Calculated properties

H3PO4 + Zr(OH)3(OZrF3) = ZrF3(OP(O)(OH)2) + Zr(OH)4 (aqueous, forward reaction), undissociated molecules at 1 mol/L in pure water, no explicit solvent; ωB97M-V/C-PCM//B3LYP-D4 (remark: checked against only a few measurements); Gibbs free energy of reaction at 25 °C: 14.9 kJ/mol
polar Pca2_1 HfO2(001) slab between the (0001) faces of two ruthenium electrodes shorted together, 8 cation planes thick, hcp Ru strained to fit the film, abrupt single-domain model, polarization counted from cubic fluorite, planes counted from the interface that the polarization points away from; r2SCAN+rVV10 (remark: not checked against measurements; the electrode is strained by up to 6.4%); mean QTAIM charge of the cations in cation plane 1: 2.57 e; mean QTAIM charge of the cations in cation plane 2: 2.66 e; mean QTAIM charge of the cations in cation plane 3: 2.65 e; mean QTAIM charge of the cations in cation plane 4: 2.66 e; mean QTAIM charge of the cations in cation plane 5: 2.66 e; mean QTAIM charge of the cations in cation plane 6: 2.66 e